First-principles data

With ωB97X-D3(BJ), we obtain for gaseous SbO⁺ (singlet, cation of: antimony monoxide) a Sb-O distance of 1.744 Å.